Calculated properties

rev-vdW-DF2 run on OH adsorbed on Ir(111) precovered with 1.9 (Cp) per nm², 1.61 nm² cell (remark: the layer has a lower arrangement that the search missed) finished: d_min(O–Ir), adsorbate O to surface Ir = 2.02 Å, oxygen–hydrogen bond length in the adsorbate = 0.98 Å
CCSD(T)//ωB97X-D3(BJ) run on gas-phase dissociative electron attachment e⁻ + Y(SMe)3 → Y(SMe)2 + SMe⁻ (remark: not checked against measurements) finished: thermodynamic threshold energy at 0 K = 2.07 eV
r²SCAN+rVV10//rev-vdW-DF2 run on Hf(NH)I3(a) → HfNI3(a) + H(a) on HfN(100)-Hf/N (remark: this method puts whole depositions too far uphill) finished: reaction energy with each species adsorbed separately = 0.14 eV
RPBE//rev-vdW-DF2 run on NH3(a) → NH2(a) + H(a) on Rh(211) precovered with 1.7 hexafluoroacetylacetonato ligands/nm², 1.78 nm² cell, hfac: hexafluoroacetylacetonate (remark: the layer has a lower arrangement that the search missed; the search may have missed a lower arrangement of the layer; the clean surface's cell may differ in width) finished: ΔE_TS relative to the clean surface (gas-phase reference for both) = -0.08 eV
TASK run on an O vacancy with added N near the interface of amorphous HfO2 on amorphous SiO2, 1.5 Å into the amorphous SiO2 from interface 1 (remark: one site in one model; a metastable level in HSE06; the same calculation in HSE06 missed its lab check) finished: defect level (+1/0) above E_V of a-HfO2 = 1.22 eV, defect level (0/-1) above E_V of a-HfO2 = 0.91 eV
GGA-PBEsol run on Nb diffusion along the coincidence interface of Ru(0001) with Ti-terminated TiN(111), matched at 16:13 surface cells, rotated by 13.9°, TiN strained by 0.3% and 0.3% (remark: the same calculation in r2SCAN missed its lab check; an idealized interface) finished: total activation energy for diffusion along [2-1-10] = 4.50 eV, total activation energy for diffusion along [01-10] = 4.50 eV, activation energy difference relative to bulk diffusion, along the easiest direction = -0.83 eV, segregation-corrected activation energy difference, Q_gb + E_seg − Q_bulk (easiest direction) = -1.03 eV
HSE run on alpha-quartz SiO2 in P3221, trigonal, Hf_Si-Sn_Si pair, charge -1, spin 1/2, about C1 symmetry, nucleus: O with 2 Si at 1.61 to 1.62 Å, 3.14 Å from the atom with the most spin (remark: a lower, rearranged state exists) finished: oxygen-17 hyperfine interaction tensor eigenvalue closest to zero = -36.4 MHz, principal component of A(¹⁷O) with the second-largest magnitude = -36.5 MHz, principal component of A(¹⁷O) with the largest absolute value = -48.5 MHz, core contribution to the ¹⁷O Fermi contact term = 2.41 MHz
rev-vdW-DF2 run on reaction Ni(CH2CHCH2)(Cp)* → Ni(Cp)* + CH2CHCH2* on Al/Ni-terminated NiAl(110) precovered with 4.3 C2H5 per nm², 0.94 nm² cell (remark: this method missed its lab check on clean surfaces' barriers; the layer rearranges into a higher form than its reference, and a lower one may exist; DFT didn't follow the whole path) finished: activation energy (E_a) relative to the adsorbed reactant state = 1.81 eV, transition-state energy referenced to the vapour-phase reactant = 1.42 eV
r²SCAN run on KTaO3 in Pm-3m, cubic perovskite structure, in tension along [111], other stresses relaxed (remark: this method missed its lab check; run without spin, though a magnetic state lies lower at the highest stress; in r2SCAN an instability sets in before the peak) finished: ideal tensile strength (first maximum of the true stress) = 76.9 GPa, ratio of theoretical strength to Young's modulus (σ_th/E) = 0.279
rev-vdW-DF2 run on CH2CCHNCH adsorbed on θ-CuAl2(101) (Al/Cu-terminated) (remark: this method missed its lab check) finished: formation energy taking CH4(g), NH3(g) and H2(g) as reference states = 5.57 eV
RPBE ΔSCF on r²SCAN+rVV10 geometries run on uncovered (111) face of copper, Ga atom (bonded to 3 Cu of the surface) of reacted GaI3 (split into GaI (on Cu) and 2 × I (on Cu)), coverage 1.14 per nm² (remark: not checked against measurements; other products may be lower) finished: work-function-corrected Ga 2p3/2 binding energy shift vs. Ga with 3 bonded I neighbours in GaI3 vapour (Φ of the adsorbate-free surface added) = -3.66 eV
HSE run on N on O's site near the interface of amorphous Al2O3 on amorphous InGaZnO4, 1.8 Å into the amorphous InGaZnO4 from interface 2, at a site bonded to 2 In + 2 Zn (remark: one site in one model; a metastable level; this method missed its lab check) finished: defect level (+1/0) above E_V of a-InGaZnO4 = 1.60 eV, E_CBM(a-InGaZnO4) − ε(+1/0) = 1.02 eV, defect level (+1/0) above E_V of a-Al2O3 = 1.49 eV, E_CBM(a-Al2O3) − ε(+1/0) = 3.95 eV, defect level (0/-1) above E_V of a-InGaZnO4 = 1.61 eV, E_CBM(a-InGaZnO4) − ε(0/-1) = 1.02 eV
LAK on r²SCAN geometries run on am-Ga2O3, Ga atom (bonded to 4 O at 1.81 to 1.86 Å), defect-free, quenched sample 5 (remark: such values missed their lab check; a learned potential made the glass) finished: ⁷¹Ga C_Q = 11.1 MHz
CCSD(T)//ωB97X-D3(BJ) run on protonolysis reaction Al(C2H5)3(g) + PH3(g) → Al(C2H5)2(PH2)(g) + C2H6(g) finished: ΔH_r(T = 298 K) = -61.7 kJ mol⁻¹
r²SCAN-D4//ωB97X-D3(BJ) run on product adduct in the gas-phase ligand-exchange reaction of GeH2Cl2 with AlH3 to give GeH3Cl and AlH2Cl, singlet (remark: not checked against measurements) finished: enthalpy change from the free reactants at 298 K = -144.8 kJ mol⁻¹
DD-r²SCAN run on β-Si3N4, Ge_Si-Hf_Si pair, net spin 1 μB at charge -1 and 0 μB at charge -2, in a metastable form at charge -1 (remark: it has rearranged away from the named sites; one charge is never the lowest (negative U)) finished: (-1/-2) thermodynamic transition level above the valence band edge = 3.62 eV, (-1/-2) thermodynamic transition level below the conduction band edge = 3.33 eV
HISS run on diamond (C), S_C-V_C pair, net spin 0 μB at charge 0 and 1 μB at charge -1 (remark: this method missed its lab check) finished: (0/-1) thermodynamic transition level above the valence band edge = 4.16 eV, (0/-1) thermodynamic transition level below the conduction band edge = 1.86 eV
LAK on r²SCAN geometries run on amorphous In-Ga oxide (In:Ga = 1:5), O atom (bonded to 1 In and 2 Ga; 2.37 Å from the defect) at interstitial H (charge +1; as a hydroxyl; nearest metals Ga at 2.5 Å, In at 2.6 Å, Ga at 2.6 Å, Ga at 2.7 Å and In at 2.8 Å) (remark: such values missed their lab check; a learned potential made the glass) finished: C_Q (e²qQ/h) of ¹⁷O = 4.54 MHz
r²SCAN run on RhSi in Pnma, orthorhombic, Zn diffusing by the vacancy mechanism, on Si's site, paired with a vacancy of Si, axes b < a < c finished: q_Bader(Zn) at the transition state = 0.35 e, transition-state zinc magnetic moment = 0 μ_B, relaxation volume ΔV_rel at the transition state = -0.1 Å³, d_min(Zn-Si) at the TS = 2.35 Å, d_min(Zn-Rh) at the TS = 2.43 Å
DD-PBE0 on HSE06 geometries run on ordered Hf0.5Zr0.5O2 in Pc, monoclinic, Ga_Hf-V_O pair, polar orthorhombic phase, Hf and Zr in alternate (001) planes, charge -2, spin 1/2, on the O site with 2 Hf and 1 Zr at a mean 2.11 Å, about C1 symmetry, nucleus: Zr with 7 O at 2.04 to 2.25 Å, 3.52 Å from the atom with the most spin (remark: hardly checked against measurements for such a metal; the orbital term is left out, and may be large; the isotropic part lacks core polarization) finished: Zr-91 spin-dipolar hyperfine constant A_dip (A∥ = A_iso + 2A_dip) = -0.82 MHz
HSE run on monoclinic ZrO2 in P21/c, Ir on Zr's site, charge +2, spin 3/2, about C1 symmetry finished: combined contribution of all iridium atoms to the net spin magnetisation = 1.63 electrons, combined contribution of all oxygen atoms to the net spin magnetisation = 1.35 electrons, combined contribution of all zirconium atoms to the net spin magnetisation = 0.02 electrons
HSE run on H interstitial near the interface of SiO2 on both c-plane faces of 4H-SiC (model no. 3), 1.2 Å into the amorphous SiO2 from interface 1, the Si face, (0001), of 4H-SiC against SiO2, bonded to 1 C at charge +1, bonded to 1 Si at charge -1 (remark: one site in one model; this method missed its lab check) finished: disproportionation energy U_eff for 2 D^q → D^(q+1) + D^(q−1), q = 0 = 0.96 eV
RPBE//rev-vdW-DF2 run on Al(N(CH3)2)Cl2* on Al/Ru-terminated RuAl(110) (remark: the same calculation in rev-vdW-DF2 missed its lab check) finished: chemisorption or physisorption energy (negative if bound) = -1.09 eV, E_form (ref. Al(s), CH4(g), NH3(g), HCl(g), H2(g)) = -1.07 eV
ωB97X-D3(BJ) run on the product complex of the gas-phase ligand exchange MoO2Br2 + Ga(CH3)3 → MoO2(CH3)Br + Ga(CH3)2Br, singlet finished: entropy minus the summed entropies of the isolated reactants, all at 1 bar and 298 K = -175.4 J/(mol K), length of the extra oxygen-gallium bond connecting the two reaction partners = 2.04 Å, Mayer bond order of the extra oxygen–gallium bond connecting the two reactant fragments = 0.38, Hirshfeld charge of the first reactant fragment = -0.10 e
r²SCAN run on MgZnO2 in Pmc21, Mn on Zn's site, an ordered alloy finished: number of unpaired electrons in the +2 charge state = 3, number of unpaired electrons in the +1 charge state = 4, number of unpaired electrons in the 0 charge state = 5, m_loc(Mn), q = +2, PAW-sphere projection = 2.74 μ_B, m_loc(Mn), q = +1, PAW-sphere projection = 3.60 μ_B, m_loc(Mn), q = 0, PAW-sphere projection = 4.43 μ_B
r²SCAN+rVV10 run on single-layer NbOI2 sheet with the NbOI2-type lattice, at +4% strain along the halogen-bridged axis with the other axis held, uniform polarization reversal at fixed lattice (remark: not checked against measurements) finished: uniform polarization reversal barrier = 9.79 meV per 8-atom cell
r²SCAN+rVV10 run on bare TiN(111), ending in Ti, surface Ti atom (bonded to 3 N, and to 2 O of the adsorbate; 0.1 Å above the adsorbate-free surface's top heavy atom) beside reacted RuO4 (split into Ru (on Ti) and 4 × O (on Ti)), coverage 1.08 per nm² (remark: other products may be lower) finished: Ti-N bond length (min) = 2.07 Å, max. Ti-N bond distance = 2.16 Å, shortest Ti–O_ads bond distance = 1.97 Å, Ti-O bond length to adsorbate (max) = 1.98 Å
G₀W₀@r²SCAN + r²SCAN relaxation energies run on Si2CN4 in Aea2, erbium on the carbon site (remark: the carriers may be the host's own; a charge may not be stable; the host's gap may be too narrow; not converged with the cell's size; not checked against measurements; 4f levels left out) finished: (-1/-2) thermodynamic transition level above the valence band edge = 5.43 eV
r²SCAN+rVV10 run on wurtzite Al0.67Sc0.33N(0001) capacitor with Ru(0001) electrodes under short-circuit boundary conditions, 8 cation planes thick, ordered alloy with zigzag chains of the rarer cation, hcp Ru strained to fit the film, abrupt single-domain model, with 1 N added for each outermost cation at its top interface, polarized toward the top interface, planes counted from the interface that the polarization points away from (remark: not checked against measurements) finished: layer-resolved out-of-plane cation–anion polar shift (cation layer 1) = 0.51 Å, layer-resolved out-of-plane cation–anion polar shift (cation layer 2) = 0.51 Å, layer-resolved out-of-plane cation–anion polar shift (cation layer 3) = 0.52 Å, layer-resolved out-of-plane cation–anion polar shift (cation layer 4) = 0.52 Å, layer-resolved out-of-plane cation–anion polar shift (cation layer 5) = 0.52 Å, layer-resolved out-of-plane cation–anion polar shift (cation layer 6) = 0.52 Å
LDA on PBEsol geometries run on Al in Fm-3m, cubic, random substitution of aluminum by argon, 5.8 per 100 lattice sites (remark: the lattice partly rebuilt itself on relaxing; a cell changed shape, which a film might not allow) finished: density of states at the Fermi level = 0.41 states/(eV atom)
r²SCAN+rVV10 run on Sc2O3 in non-crystalline form, reaction Sc-O + HF → Sc-F + H-O of one molecule with one Sc-O bond, at one 2.06 Å bond picked for a low transition state, with the attacked Sc bonded to 6 O, and the leaving O to 4 Sc at angles of 98°, 103° and 145° to the bond, before the molecule comes (remark: a learned potential made the glass) finished: net charge on the attacked Sc by Bader partitioning = 2.10 e, Bader charge on the leaving O atom = -1.38 e
r²SCAN on HSE06 geometries run on alpha-Al2O3 in R-3c, rhombohedral, C_O-Zr_Al pair, charge 0, spin 1/2, about C1 symmetry, nucleus: O with 3 Al at 1.84 to 1.98 Å and 1 Zr at 2.08 Å, 4.05 Å from the atom with the most spin finished: e²qQ/h for ¹⁷O = 2.27 MHz, net unpaired spin inside the atomic Voronoi polyhedron = 0.030 electrons